Calculated properties

formula & space group & case & observed & method & remark & theoretical electronic band gap [eV] \\
\hline
Zr2FeSi2 & C2/m & - & - & vdW-DF3-opt1 & - & 0.0 \\
tetragonal RbAgHgSe2 & I-4m2 & at the lattice parameters of RbAgHgTe2 & - & DFT (LDA) & - & 0.0 \\
trigonal Sr3Ta2ZrO9 & P-3m1 & - & - & DFT-HSE06 & - & 0.0 \\
Zr8SiC3 & R-3m & - & - & r2SCAN+rVV10 & - & 0.0 \\
rhombohedral Mg2Cd2S3Se & R3m & at the lattice parameters of Mg2Zn2S3Se & - & DSH & - & 3.8 \\
B2 NiMn & Pm-3m & +2% uniaxial strain along [001], other dimensions held & unstrained NiMn (L1_0, P4/mmm): band gap = 0 eV (a metal, no gap) & DFT-HSE06 & - & 0.0 \\
Zr2RuPt3Si4 & P-4m2 & - & - & PBEsol+DMFT & - & 0.0 \\
rhombohedral SrCr4Se8 & R-3m & spin-paired calculation & - & DFT-PBEsol & - & 0.0 \\
trigonal GaBiSe2Te & P3m1 & (0001) biaxial strain, ε = -0.8% & - & HSE06+D3(BJ) & - & 0.0 \\
trigonal Mo3Se2Te4 & P3m1 & - & - & DFT (LDA) & - & 0.5 \\
trigonal PbZnS2O8 & P-3 & at the lattice parameters of BaZnS2O8 & - & RS-DDH & - & 7.3 \\
tetragonal KAuSe2 & P4/mbm & - & - & AM05 & - & 0.8 \\
monoclinic SnBr2I2 & C2/c & at 1.5 gigapascals & - & HSE06+D3(BJ) & - & 2.9 \\
C7F5N & Pc & - & - & HISS & - & 5.3 \\
triclinic Ag2B2S3Se & P1 & P1 ordering, 40% unlike pairs & - & DFT-HSE06 & doubtful: a label or description may not fit the structure that was computed & 2.8 \\
BaRh3Zn2 & P6/mmm & -2.4% biaxial strain in the (0001) plane & - & DFT-HSE06 & - & 0.0 \\
triclinic copper(II) metavanadate (CuV2O6) & P-1 & uniaxial [001] strain of -1% & - & DFT-HSE06 & - & 3.5 \\
tetragonal Mg2SiTe4 & I-42m & - & - & RS-DDH & - & 2.6 \\
trigonal HfTaS2Te2 & P3m1 & - & - & r2SCAN+rVV10 & - & 0.0 \\
monoclinic C5H12N2S & P21/c & at 2 gigapascals & - & DFT (LDA) & - & 3.7 \\
trigonal Mg2Hg2SSe3 & P3m1 & - & - & HSE12 & - & 1.3 \\
Ni3In2Se2 & R-3m & +1% uniaxial strain along [1-100] & - & DFT-PBEsol & - & 0.0 \\
hexagonal Mg2LaZnAs3 & P63/mmc & - & - & HSEsol & - & 1.0 \\
orthorhombic WSTe & Aem2 & - & - & DFT (LDA) & - & 0.0 \\
monoclinic Ca2RuBiO6 & C2/m & - & - & DFT-HSE06 & - & 0.9 \\
rhombohedral ordered Ge0.875Si0.125C & R3m & at 1 gigapascals & - & rev-vdW-DF2 & - & 0.0 \\
trigonal V2Os & P-3m1 & - & - & PBEsol+DMFT & - & 0.0 \\
rhombohedral Ni2Fe2Co3 & R3m & - & - & DFT-PBEsol & - & 0.0 \\
vacancy-ordered double perovskite Rb2SeBr6 & Fm-3m & +2.4% uniaxial strain along [111] & - & DD-r2SCANH & - & 3.4 \\
Ag2CuAu9 & C2/m & - & - & OFR2 & - & 0.0 \\
trigonal In2B4PSb5 & P3m1 & (0001) biaxial strain, ε = +0.75% & - & DFT (LDA) & - & 0.0 \\
monoclinic gallium antimonate (GaSbO4) & P2/c & - & - & DFT-PBEsol & - & 1.3 \\